| crystal | space group | case | theory | remark | result | measured |
|---|---|---|---|---|---|---|
| trigonal CrMn3Te4 | P-3m1, no. 164 | (10-10) surface, 7.1-Å-thick slab | DFT (PBE) | not the ground state | near-Fermi-level density of states (DOS, window half-width ≈ 0.2 eV) 0.698 states/eV per atom; spin polarization near E_F 16.23 %; largest atomic spin magnetic moment 3.683 μB | - |
| FeB-type hafnium monosilicide | - | (100) surface, 3.4-Å-thick slab | RPBE | - | near-Fermi-level density of states (DOS, window half-width ≈ 0.2 eV) 0.794 states/eV per atom | - |
| hexagonal NbSiC2 | P63mc, no. 186 | - | DFT (PBE) | - | near-Fermi-level density of states (DOS, window half-width ≈ 0.2 eV) 0.424 states/eV per atom | - |
| monoclinic nickel trialuminide (NiAl3) | C2/m, no. 12 | - | DFT-LDA | - | near-Fermi-level density of states (DOS, window half-width ≈ 0.2 eV) 0.449 states/eV per atom; mean magnitude of the group velocity on the Fermi surface 6.599 10⁵ m/s | - |
| half-Heusler MnPtSb | - | - | BLYP | - | near-Fermi-level density of states (DOS, window half-width ≈ 0.2 eV) 0.283 states/eV per atom; mean magnitude of the group velocity on the Fermi surface 7.186 10⁵ m/s; spin polarization near E_F 82.34 %; largest atomic spin magnetic moment 3.811 μB | ordered moment = 4.02 μB (half-Heusler, for Mn, spin moment only, XMCD sum rules) |
| TaWN2 | Imm2 | (100) surface, 7.3 Å film | DFT (PBE) | - | near-Fermi-level density of states (DOS, window half-width ≈ 0.2 eV) 0.490 states/eV per atom | - |
| bcc molybdenum | - | (001) surface, 11.0-Å-thick slab | WC | - | near-Fermi-level density of states (DOS, window half-width ≈ 0.2 eV) 0.963 states/eV per atom | - |
| beta-iron monoboride | - | (010) surface, 5.9-Å-thick slab | r2SCAN meta-GGA | - | near-Fermi-level density of states (DOS, window half-width ≈ 0.2 eV) 0.537 states/eV per atom; spin polarization near E_F -57.28 %; largest atomic spin magnetic moment 2.192 μB | - |
| rhombohedral PtTe | R-3m, no. 166 | - | DFT (PBEsol) | - | near-Fermi-level density of states (DOS, window half-width ≈ 0.2 eV) 0.473 states/eV per atom; mean magnitude of the group velocity on the Fermi surface 7.758 10⁵ m/s | - |
| cubic YAuPb | F-43m, no. 216 | (110) surface, 9.5-Å-thick slab | DFT (PBE) | - | near-Fermi-level density of states (DOS, window half-width ≈ 0.2 eV) 0.481 states/eV per atom | - |
| TaAsP | - | (100)-oriented slab, ~12 Å thick, indexed on the ordered crystal's axes, outermost As replaced by Si | DFT (PBEsol) | doubtful: the average over energy may be far from the value at the Fermi level itself, and can even change the other way | near-Fermi-level density of states (DOS, window half-width ≈ 0.2 eV) 0.370 states/eV per atom | - |
| monoclinic NbMoSe4 | Cm, no. 8 | free-standing 2D crystal, 1L | DFT (PBE) | - | near-Fermi-level density of states (DOS, window half-width ≈ 0.2 eV) 0.677 states/eV per atom | - |
| tetragonal TiNbO4 | I-4m2, no. 119 | (100) surface, 7.8-Å-thick slab | DFT (PBEsol) | - | near-Fermi-level density of states (DOS, window half-width ≈ 0.2 eV) 0.187 states/eV per atom | - |
| trigonal disilver monofluoride (Ag2F) | P-3m1, no. 164 | (11-20) surface, 7.2-Å-thick slab | DFT (PBE) | - | near-Fermi-level density of states (DOS, window half-width ≈ 0.2 eV) 0.139 states/eV per atom | - |
| KMo2AgC2 | P-6m2 | (11-20) surface, 7.8 Å film | DFT (PBEsol) | - | near-Fermi-level density of states (DOS, window half-width ≈ 0.2 eV) 0.493 states/eV per atom | - |
| Pt2GeSi | - | (100)-oriented slab, ~7 Å thick, indexed on the ordered crystal's axes, outermost Ge replaced by Sn | DFT (PBEsol) | - | near-Fermi-level density of states (DOS, window half-width ≈ 0.2 eV) 0.397 states/eV per atom | - |
| orthorhombic Hf3C2N | Immm, no. 71 | (001) surface, 14.5-Å-thick slab | DFT (PBEsol) | - | near-Fermi-level density of states (DOS, window half-width ≈ 0.2 eV) 0.354 states/eV per atom | - |
| orthorhombic TaMo | Cmmm, no. 65 | (100) surface, 6.4-Å-thick slab | r2SCAN meta-GGA | - | near-Fermi-level density of states (DOS, window half-width ≈ 0.2 eV) 1.563 states/eV per atom | - |
| trigonal In2GaSeS3 | P3m1, no. 156 | free-standing 2D crystal, 1L | r²SCAN+rVV10 | - | near-Fermi-level density of states (DOS, window half-width ≈ 0.2 eV) 0.422 states/eV per atom | - |
| Ti3GaAl2 | - | (001)-oriented slab, thickness ≈ 14 Å, indexed as {101} in the underlying tetragonal cell, Sn substituted for the outermost Al | DFT (PBEsol) | - | near-Fermi-level density of states (DOS, window half-width ≈ 0.2 eV) 0.875 states/eV per atom | - |
| silicon(IV) oxide (SiO2) | - | (100)-oriented slab, t ≈ 8 Å, outermost O atoms replaced with Se | DFT (PBE) | doubtful | near-Fermi-level density of states (DOS, window half-width ≈ 0.2 eV) 0.088 states/eV per atom | - |
| Ti3Nb3Bi2 | R32 | (10-10) surface, 6.5 Å film | DFT (PBEsol) | - | near-Fermi-level density of states (DOS, window half-width ≈ 0.2 eV) 0.956 states/eV per atom | - |
| tetragonal AgCuSn | I4/mmm, no. 139 | (001) surface, 19.2-Å-thick slab | DFT (PBE) | - | near-Fermi-level density of states (DOS, window half-width ≈ 0.2 eV) 0.331 states/eV per atom | - |
| Ta2PdSe6 | C2/m | - | r²SCAN+D3(BJ) | - | near-Fermi-level density of states (DOS, window half-width ≈ 0.2 eV) 0.134 states/eV per atom | - |
| tetragonal TiMoC | I-4m2, no. 119 | - | r2SCAN meta-GGA | - | near-Fermi-level density of states (DOS, window half-width ≈ 0.2 eV) 0.528 states/eV per atom | - |
| tetragonal copper monoxide (CuO) | P42/mmc, no. 131 | (101) surface, 5.1-Å-thick slab | DFT (PBE) | - | near-Fermi-level density of states (DOS, window half-width ≈ 0.2 eV) 0.718 states/eV per atom | - |
| In | Fm-3m | (001) surface, 21.6 Å film | DFT (PBEsol) | doubtful | near-Fermi-level density of states (DOS, window half-width ≈ 0.2 eV) 0.489 states/eV per atom | - |
| orthorhombic TiW | Cmmm, no. 65 | (100) surface, 9.4-Å-thick slab | DFT (PBEsol) | - | near-Fermi-level density of states (DOS, window half-width ≈ 0.2 eV) 1.396 states/eV per atom | - |
| Ti2Pd3 | Cmcm | - | DFT (PBEsol) | - | near-Fermi-level density of states (DOS, window half-width ≈ 0.2 eV) 0.800 states/eV per atom | - |
| nickel monoboride (NiB) | - | (001)-oriented slab, thickness: approx. 9 Å | revPBE | - | near-Fermi-level density of states (DOS, window half-width ≈ 0.2 eV) 0.294 states/eV per atom | - |
| PdAg3 | P-6m2 | (11-20) surface, 7.0 Å film | r2SCAN meta-GGA | - | near-Fermi-level density of states (DOS, window half-width ≈ 0.2 eV) 0.429 states/eV per atom | - |
| trigonal Ag2CuIn | P3m1, no. 156 | - | DFT (PBEsol) | - | near-Fermi-level density of states (DOS, window half-width ≈ 0.2 eV) 0.276 states/eV per atom; mean magnitude of the group velocity on the Fermi surface 10.68 10⁵ m/s; arithmetic mean of the Voigt and Reuss shear moduli 24.97 GPa; E_Hill 69.18 GPa; elastic tensor component C11 130.3 GPa; elastic tensor component C12 90.36 GPa | - |